Computed values

crystal	space group	method	result
Th2Bi	P4/nmm	r²SCAN+rVV10	volume 32 Å³/atom
LuRh3Tl2	P-3m1	r²SCAN	G-modulus 44.6 GPa; modulus of elasticity 122 GPa
CaLaV2O6	P-1	r²SCAN+U	theoretical density 5.45 g/cc
K3VO3S	P21/m	r²SCAN	theoretical density 2.49 g/cc; signed distance to the hull of all other phases (positive above) -30 meV atom⁻¹; cohesive energy 4.51 eV per atom